DFT results

Li2CoCl4 (lithium cobalt chloride) in Cmmm (-1.5% biaxial strain in the (001) plane) was studied in GGA-PBE, where its volume per atom equals 19.0 Å³ per atom. Within SevenNet-l3i5 (machine-learned potential), HfSiC2 in P-4m2 (remark: doubtful: it relaxed to a cell whose proportions differ from the given one's by over 8%) is found to have a formation energy of -0.13 eV atom⁻¹. Measurements on unstrained MgBr2 (P-3m1) find a band gap of 8.2 eV. MgBr2 in R-3m (on the lattice of MgCl2) was studied in DFT-LDA, where its calculated band gap equals 4.50 eV. GeC in P63/mmc was studied in GGA-PBEsol, where its formation energy equals 1.29 eV atom⁻¹. Within MACE-MPA-0 (machine-learned potential), Ca3SnO in Pm-3m (on the lattice of Sr3SnO) is found to have a longitudinal wave velocity of the polycrystalline aggregate of 4.371 km s⁻¹, a vt (polycrystal) of 2.906 km s⁻¹ and a Debye temperature derived from elastic moduli of 313.5 K. TaNbO5 in C2/m (-2% uniaxial strain along [010]) was studied in PET-OMat-S (machine-learned potential), where its strain energy equals 7.577 meV/atom and its uniaxial stress σ (positive in tension) equals -7.478 GPa. ordered InP0.8As0.2 in I-4 (at 4 GPa) was studied in r2SCAN+rVV10, where its calculated band gap equals 1.02 eV. Within r2SCAN meta-GGA, EuGe2-type CaSi2 is found to have an electronic DOS in a window of about ±0.2 eV centered on the Fermi energy of 0.156 states/eV per atom and an average Fermi velocity of 6.509 10⁵ m/s. ordered Sn0.25Si0.75 in P3m1 (+1.2% uniaxial strain along [1-100]) was studied in DFT-LDA, where its strain energy equals 1.227 meV/atom and its uniaxial stress σ (positive in tension) equals 1.550 GPa. YLuIn2O6 in I-42m was studied in GGA-PBE, where its volume per atom equals 13.5 Å³ per atom. HfZr2NbO8 (hafnium zirconium niobium oxide) in Pmm2 (+1.6% uniaxial strain along [001]) was studied in MACE-MPA-0 (machine-learned potential), where its strain energy equals 2.483 meV/atom and its uniaxial stress σ (positive in tension) equals 4.216 GPa. AgBO2 in P21/c was studied in HSE06 hybrid DFT, where its calculated minimum vertical band gap equals 2.722 eV.